Computed values

formula	symmetry	theory	result
K3V2SbO6	C2/m	PBE+U	largest atomic spin magnetic moment 2.620 μ_B
WS3 (tungsten trisulfide)	P4/ncc	PBEsol	ΔH_f -0.3 eV atom⁻¹